RuNiAl4 (R-3m), +2% biaxial strain parallel to (10-10) by PET-OMat-S (machine-learned potential) → mean atomic volume 16.4 Å3/atom
sulphur (Pm-3m), pressurized to 4.5 GPa by DFT (PBEsol) → mean density of states in a window of roughly ±0.2 eV centred on EF 0.424 states/eV per atom, mean Fermi velocity ⟨vF⟩ 15.41 10⁵ m/s
PbSiC2 (P3m1) by MACE-MPA-0 (machine-learned potential) → elastic stiffness c44 34.87 GPa
In2Sb2STe5, isolated sheet by PBEsol+D3(BJ) → ΔHf -0.09 eV atom⁻¹
PtPdGeSi (P21/m), -0.5% biaxial strain in the (100) plane by r2SCAN meta-GGA → largest Si–ligand distance in the first coordination shell 2.585 Å, strain perpendicular to the (100) plane 0.502 %
CaLaAuSi3 (Amm2), -0.75% biaxial strain parallel to (001) by CHGNet 0.3.0 (machine-learned potential) → elastic strain energy 0.347 meV atom⁻¹, mean in-plane normal stress in the tension-positive convention -0.356 GPa
Mn2Ni5 (Immm) by DFT (PBE) → mean atomic volume 11.7 Å3/atom
wurtzite MgTe (P63mc), +2.4% biaxial strain in the (11-20) plane by PET-MAD-S 1.6 (machine-learned potential) → elastic strain energy 6.711 meV atom⁻¹, mean in-plane normal stress in the tension-positive convention 1.323 GPa